Simulation summary

Within PBE, a (100) film of Li2AgCd (about 11 Å thick ({110} on the underlying cubic axes), with Au for the outermost Ag) is found to have a work function φ of 3.45 eV. Neutral antisite Cr on the Mo sublattice in MoCr$_{2}$Si$_{6}$ (C222, orthorhombic) (36-atom cell) was studied in PBE, where its calculated largest energy gap near the Fermi level equals 0.227 eV and its calculated energy separation between the highest filled and lowest empty states equals 0.227 eV. the Co$_{2}$NiSi$_{6}$(101) surface (I4/mmm, tetragonal) (7.4 Å film) was studied in PET-OMat-S (machine-learned potential), where its surface formation energy equals 1.56 J m⁻². the HfNbCN(11$\bar{2}$0) surface (R3m, rhombohedral) (6.4 Å film) was studied in PBE, where its surface formation energy equals 2.89 J m⁻². PdPtSn8 (C222) was studied in LAK (remark: doubtful), where its density of states N(E) averaged over approximately E$_{F}$ ± 0.4 eV equals 0.365 states/eV per atom. the SnGe$_{3}$(11$\bar{2}$0) surface (P3m1, trigonal) (6.2 Å film, hydrogen-capped) was studied in r2SCAN, where its ionization potential (IP) equals 5.12 eV. zinc silicon nitride (R3m, rhombohedral) was studied in r²SCAN+rVV10, where its volume per atom equals 10.4 A^3/atom. Within r2SCAN, the (11-20) surface of MgCdSSe (P3m1) (6.2 Å film) is found to have an electron affinity of 3.45 eV. Within PBEsol, a Sb-on-Ge substitution in PbGeCSi (P3m1, trigonal) (25% Sb) is found to have a density of states N(E) averaged over approximately E$_{F}$ ± 0.4 eV of 0.248 states/eV per atom. Within AM05, LaScBiAlO$_{6}$ (R3, rhombohedral) is found to have an electron effective mass of 1.09 m_0. Bi$_{2}$Sb$_{2}$S$_{3}$Se$_{3}$ (Cm, monoclinic) was studied in r2SCAN (remark: doubtful: it includes the strain energy of another functional's geometry), where its formation energy per atom equals -0.30 eV/atom. Within PBE, an atomically thin sheet of PdNb$_{2}$Se$_{5}$S (remark: doubtful) is found to have a work function φ of 5.20 eV.